{"formula": "ScTaC2", "sg": "#194", "case": "+0.5% (11-20) biaxial strain", "xc": "PBE", "DOS near E_F (about ±0.2 eV) [states/eV per atom]": 0.157, "E_strain [meV/atom]": 0.815, "mean in-plane normal stress in the tension-positive convention [GPa]": 2.322}
{"formula": "MoReS4", "sg": "#187", "xc": "rev-vdW-DF2", "DOS near E_F (about ±0.2 eV) [states/eV per atom]": 0.585, "spin polarization ratio near the Fermi energy [%]": 9.37, "max. atomic spin moment m_s [Bohr magnetons]": 0.250}